crystal  symmetry  case  method  remark  result
Hf3TaP  Pm-3m  -  SOGGA  -  volume 21 Å³ per atom
HgZnSeTe  R3m, rhombohedral  -  BEEF-vdW  -  volume 31 Å³ per atom
ScO₂  P1̄, triclinic  -  r2SCAN meta-GGA  -  volume 11 Å³ per atom
AgIn2PSe2  I-4m2  -  optPBE-vdW  -  shear modulus (Hill average) 15.35 GPa; Young's modulus (Hill average) 41.58 GPa; elastic constant C11 75.79 GPa; elastic constant C12 26.11 GPa; elastic constant C13 40.39 GPa; elastic constant C33 62.89 GPa
MoRu₄Al₃  P4/mmm, tetragonal  -  HSE06 hybrid DFT  -  elastic constant C33 457.5 GPa; elastic constant C44 120.1 GPa; Poisson's ratio (Hill average) 0.274; longitudinal speed of sound in a polycrystal 6.965 km/s; transverse speed of sound in a polycrystal 3.885 km/s; elastic Debye temperature 541.4 K
LiZrIrSi  F4̄3m, cubic  -  PET-MAD-S 1.6 (machine-learned potential)  -  bulk modulus 149 GPa
MgCdPb₂P₄  I4̄, tetragonal  -  DFT (PBEsol)  -  energy of formation 0.0 eV per atom
HfTiNbPd  P4mm, tetragonal  -  DFT (PBEsol)  -  density of states within about 0.2 eV of the Fermi level 0.804 states/eV per atom; mean Fermi velocity 3.900 10⁵ m/s; shear modulus (Hill average) 53.93 GPa; Young's modulus (Hill average) 144.9 GPa; elastic constant C11 202.8 GPa; elastic constant C12 147.3 GPa
Ti₂MoAu  Fm3̄m, cubic  -  r2SCAN meta-GGA  without LO-TO splitting  top optical phonon 238 cm⁻¹
Hf₃PtSe₆Te₂  P2/m, monoclinic  -  MN12-SX  -  theoretical band gap 0.4 eV
Li₃SbSe₄  I4̄2m, tetragonal  -  HSE06 hybrid DFT  -  energy of formation -0.9 eV per atom
MoPt  Pmma, orthorhombic  applied [010]–[001] shear of +1.2%  PET-OMAD-S (machine-learned potential)  -  lowest optical phonon at the zone centre (negative if imaginary) 94.79 cm⁻¹